compound	symmetry	method	remark	result
ordered Sr₀.₇₅Ca₀.₂₅O	Pm3̄m	HSE06	-	ν (Hill average) 0.232; longitudinal acoustic velocity (polycrystalline average) 6.266 km/s; transverse acoustic velocity vT in polycrystalline form 3.703 km/s; Debye characteristic temperature from elastic data 480.1 K
Cr2CoNi5	I4/mmm	GGA-PBEsol	doubtful	ν (Hill average) 0.275; longitudinal acoustic velocity (polycrystalline average) 6.596 km/s; transverse acoustic velocity vT in polycrystalline form 3.677 km/s; Debye characteristic temperature from elastic data 554.6 K
TiTcPtAl	F4̄3m	LDA	-	ν (Hill average) 0.285
VPd3	Pm-3m	GGA-PBEsol	-	ν (Hill average) 0.300
Hf6Zr2N	Fm-3m	GGA-PBEsol	-	ν (Hill average) 0.313; longitudinal acoustic velocity (polycrystalline average) 4.039 km/s; transverse acoustic velocity vT in polycrystalline form 2.106 km/s; Debye characteristic temperature from elastic data 260.2 K
Ag6NiRh2Au3	Cmmm	r²SCAN	-	ν (Hill average) 0.388; longitudinal acoustic velocity (polycrystalline average) 3.730 km/s; transverse acoustic velocity vT in polycrystalline form 1.597 km/s; Debye characteristic temperature from elastic data 212.1 K
Ga2Te5	C2/m	r²SCAN+D3(BJ)	doubtful	ν (Hill average) 0.241
MgZn₂NiO₄	Cmmm	GGA-PBEsol	-	ν (Hill average) 0.302; longitudinal acoustic velocity (polycrystalline average) 6.995 km/s; transverse acoustic velocity vT in polycrystalline form 3.723 km/s; Debye characteristic temperature from elastic data 586.4 K
MnGa₃	Fmmm	GGA-PBEsol	doubtful: two programs disagree under PBEsol	ν (Hill average) 0.350; longitudinal acoustic velocity (polycrystalline average) 4.446 km/s
MnFeIr₄Ga₈	C2/m	r²SCAN	-	ν (Hill average) 0.362; longitudinal acoustic velocity (polycrystalline average) 4.548 km/s; transverse acoustic velocity vT in polycrystalline form 2.113 km/s; Debye characteristic temperature from elastic data 287.2 K
ordered AgAl₀.₅Ga₀.₅S₀.₅Se₁.₅	P1	GGA-PBEsol	-	ν (Hill average) 0.342; longitudinal acoustic velocity (polycrystalline average) 3.767 km/s; transverse acoustic velocity vT in polycrystalline form 1.847 km/s; Debye characteristic temperature from elastic data 216.5 K
Co₄NiPtAl₆	C2/m	r²SCAN	-	ν (Hill average) 0.257; longitudinal acoustic velocity (polycrystalline average) 6.548 km/s; transverse acoustic velocity vT in polycrystalline form 3.744 km/s; Debye characteristic temperature from elastic data 540.2 K
Cr₄AgZnSe₈	F4̄3m	PET-OMat-S (machine-learned potential)	-	ν (Hill average) 0.336; longitudinal acoustic velocity (polycrystalline average) 4.287 km/s; transverse acoustic velocity vT in polycrystalline form 2.129 km/s; Debye characteristic temperature from elastic data 255.7 K
Ta₄GaSe₄S₄	F4̄3m	PET-MAD-S 1.6 (machine-learned potential)	-	ν (Hill average) 0.334; longitudinal acoustic velocity (polycrystalline average) 3.671 km/s; transverse acoustic velocity vT in polycrystalline form 1.831 km/s; Debye characteristic temperature from elastic data 220.6 K
WNi3	Pm-3n	GGA-PBEsol	-	ν (Hill average) 0.403
Mn₂FePtNi₄	Cmmm	r²SCAN	-	ν (Hill average) 0.304; longitudinal acoustic velocity (polycrystalline average) 5.408 km/s; transverse acoustic velocity vT in polycrystalline form 2.867 km/s; Debye characteristic temperature from elastic data 414.2 K